- Li6S2Se [I4/mmm]: vdW-DF hole mass (harmonic mean over directions) 0.773 m_e